First-principles data

Y2IrIn (P4/mmm, No. 123), (110) surface, d_slab = 7.3 Å
functional: GGA-PBEsol
surface energy γ: 1.2 J m-2

Ba3ZnN2O (P4/mmm, No. 123), (110) surface, d_slab = 5.7 Å
functional: HSE06
valence band maximum below the vacuum level: 2.6 eV

MgTlO6I (P312, No. 149)
functional: GGA-PBEsol
formation energy from the elements: -0.9 eV/atom

MgAgCu2 (I-4m2)
functional: EAM (force field)
remark: without LO-TO splitting
ω_max(Γ): 324 cm⁻¹

CuGa2Te4 (I-42m, No. 121), (101) surface, d_slab = 5.2 Å
functional: vdW-DF-cx
remark: doubtful
workfunction: 5.1 eV

AgCuBiO4 (Imma), neutral Bi interstitial, 28-atom cell
functional: HSE06
electronic DOS in a window of about ±0.4 eV centered on the Fermi energy: 0.046 states/eV per atom
spin polarisation near the Fermi level: 29.67 %
M_tot per cell: 1 μB
maximum site-projected spin moment: 0.713 μB

PtCu3Zn4 (Pmma, No. 51), Ga on the Zn site (site 2 of 2), 1 of 16 replaced
functional: r²SCAN+SOC
electronic DOS in a window of about ±0.4 eV centered on the Fermi energy: 0.282 states/eV per atom

CaZrIr4Si4 (P4/mmm), Ru substituting for Ir, 1 in 12
functional: PBEsol+DMFT
highest long-lived on-site d-electron moment in the paramagnetic (PM) phase: 0.039 μB
maximum instantaneous local moment of a d shell: 1.384 μB